{"compound": "Ca4BiTe2Br", "space_group": "Cmme", "method": "r2SCAN meta-GGA", "formation energy per atom [eV/atom]": -1.73}
{"compound": "Co6Pd2Sn3Sb (cobalt palladium tin antimonide)", "space_group": "Pmm2", "method": "vdW-DF-cx", "remark": "doubtful: it includes the strain energy of another functional's geometry", "formation energy per atom [eV/atom]": 0.10}
{"compound": "intermetallic MoMnFeZn", "space_group": "F-43m", "method": "DFT (PBEsol)", "formation energy per atom [eV/atom]": 0.07}
{"compound": "KBiSTe", "space_group": "R3m", "method": "HSE06 hybrid DFT", "formation energy per atom [eV/atom]": -0.73}
{"compound": "Sn2TiSSe5", "space_group": "P3m1", "method": "revTPSS", "remark": "doubtful: it includes the strain energy of another functional's geometry", "formation energy per atom [eV/atom]": -0.66}
{"compound": "Na6CrS4", "space_group": "P63mc", "method": "DFT (PBEsol)", "formation energy per atom [eV/atom]": -0.91}
{"compound": "Sc4Bi3S", "space_group": "Cmmm", "method": "SevenNet-l3i5 (machine-learned potential)", "formation energy per atom [eV/atom]": -0.97}
{"compound": "Sn2Te (tin telluride)", "space_group": "Cmcm", "method": "DFT (PBEsol)", "formation energy per atom [eV/atom]": -0.08}
{"compound": "PbMnCdF6 (lead manganese cadmium fluoride)", "space_group": "P312", "method": "rSCAN", "remark": "doubtful: it includes the strain energy of another functional's geometry", "formation energy per atom [eV/atom]": -2.65}
{"compound": "RbCaSbCl6", "space_group": "P312", "method": "MS2", "remark": "doubtful: it includes the strain energy of another functional's geometry", "formation energy per atom [eV/atom]": -1.77}
{"compound": "intermetallic Ta2Mo5Co", "space_group": "Pmmm", "method": "PET-OMat-S (machine-learned potential)", "formation energy per atom [eV/atom]": -0.05}
{"compound": "Sr5Ba", "space_group": "P4/mmm", "method": "HSE06 hybrid DFT", "remark": "doubtful: it includes the strain energy of another functional's geometry", "formation energy per atom [eV/atom]": 0.04}
{"compound": "intermetallic MgPd5Al4", "space_group": "P4/mmm", "method": "PET-OMAD-S (machine-learned potential)", "formation energy per atom [eV/atom]": -0.87}
{"compound": "Tl2InBr4Cl", "space_group": "I4mm", "method": "DFT-LDA", "remark": "doubtful: it includes the strain energy of another functional's geometry", "formation energy per atom [eV/atom]": -1.01}
{"compound": "ScTiP2 (scandium titanium phosphide)", "space_group": "P4/mmm", "method": "HSE06 hybrid DFT", "remark": "doubtful: it includes the strain energy of another functional's geometry", "formation energy per atom [eV/atom]": -1.39}
{"compound": "CsPo", "space_group": "Fm-3m", "method": "r2SCAN+SOC", "remark": "doubtful: it includes the strain energy of another functional's geometry", "formation energy per atom [eV/atom]": -0.58}
{"compound": "NbPt", "space_group": "Pnma", "method": "HSE06 hybrid DFT", "formation energy per atom [eV/atom]": -0.68}
{"compound": "Ti4Pd4Cu4Ga2AlIn", "space_group": "I-42m", "method": "SOGGA11", "formation energy per atom [eV/atom]": -0.47}
{"compound": "intermetallic Pd2NiSn4", "space_group": "R-3m", "method": "SevenNet-l3i5 (machine-learned potential)", "formation energy per atom [eV/atom]": -0.35}
{"compound": "intermetallic Au2AgCo2Zn2", "space_group": "C2/m", "method": "PET-OMat-S (machine-learned potential)", "formation energy per atom [eV/atom]": 0.01}
{"compound": "Sc3N (scandium nitride)", "space_group": "R-3c", "method": "SevenNet-l3i5 (machine-learned potential)", "formation energy per atom [eV/atom]": -1.02}
{"compound": "AgCuAl2S4 (silver copper aluminum sulfide)", "space_group": "I-42m", "method": "DFT (PBEsol)", "formation energy per atom [eV/atom]": -0.77}
{"compound": "CaSn2O5", "space_group": "C2/c", "method": "r2SCAN meta-GGA", "formation energy per atom [eV/atom]": -2.16}
{"compound": "MoVS2Se2", "space_group": "P-6m2", "method": "MACE-MPA-0 (machine-learned potential)", "remark": "doubtful: it includes the strain energy of another functional's geometry", "formation energy per atom [eV/atom]": -0.75}
{"compound": "Cd2ZnS2Te", "space_group": "P3m1", "method": "DFT (PBEsol)", "formation energy per atom [eV/atom]": -0.48}
{"compound": "intermetallic Mn3Pt2PdNi2", "space_group": "Pmmm", "method": "DFT (PBEsol)", "formation energy per atom [eV/atom]": -0.17}
{"compound": "CaS2O5", "space_group": "C2/c", "method": "r2SCAN meta-GGA", "remark": "doubtful: it includes the strain energy of another functional's geometry", "formation energy per atom [eV/atom]": -1.87}
{"compound": "intermetallic LaCo2Ga", "space_group": "P63/mmc", "method": "r2SCAN meta-GGA", "formation energy per atom [eV/atom]": -0.27}
{"compound": "trilithium phosphate (Li3PO4)", "space_group": "Pnma", "method": "DFT (PBEsol)", "formation energy per atom [eV/atom]": -2.46, "experiment": "Li3PO4 (orthorhombic): formation enthalpy -2092 kJ/mol"}
{"compound": "cesium manganese tribromide (CsMnBr3)", "space_group": "Pm-3m", "method": "r2SCAN meta-GGA", "formation energy per atom [eV/atom]": -1.71}
{"compound": "MgCoO2 (magnesium cobalt oxide)", "space_group": "Pmmm", "method": "r2SCAN meta-GGA", "remark": "doubtful: it includes the strain energy of another functional's geometry", "formation energy per atom [eV/atom]": -2.04}
{"compound": "Hf3WN6 (hafnium tungsten nitride)", "space_group": "Cmc21", "method": "DFT (PBEsol)", "formation energy per atom [eV/atom]": -1.39}